First-principles data

| Crystal | Symmetry | System | Theory | Mean outward NN displacement Δr around the defect [Å] | Maximum host-atom displacement [Å] |
|---|---|---|---|---|---|
| Nb2MnPd9 | P4/mmm | neutral Nb on the Pd site (Nb(Pd)) (site 4 of 4), simulation box of 24 atoms | r2SCAN | 0.010 | 0.078 |
| W2MoGe2Si4 | I4mm | neutral W on the Ge site (W(Ge)) (next to 4 Mo, 5 Si and 1 W), simulation box of 36 atoms | r2SCAN | 0.006 | 0.041 |
| ScRh2NiB | P4/mmm | neutral missing Ni atom (V(Ni)), simulation box of 30 atoms | r2SCAN | -0.351 | 0.351 |
| Ti3AgCu4 | Pmm2 | neutral missing Ti atom (V(Ti)) (next to 8 Cu and 4 Ti), simulation box of 32 atoms | r2SCAN | -0.055 | 0.344 |